Simulation summary

We ran r²SCAN and r²SCAN+rVV10 on Ag2GeSe2S (Cmc21) and found that its frequency of the highest polar LO mode is 358 cm^-1.